formula  system  functional  remark  magnitude of the film's internal electric field along the surface normal [MV/cm]
a shorted capacitor of tetragonal (P42/nmc) Hf0.5Zr0.5O2 (100) between Pt(110) electrodes  8 cation planes thick, ordered alloy, clamped to the polar phase's lattice, pseudocubic indices, fourfold axis in the plane along the polar phase's long axis, fcc Pt strained to fit the film, abrupt single-domain model  TASK on r2SCAN+rVV10 geometries  not checked against measurements; the electrode is strained by up to 5.7%; an electrode reconstructed  0.2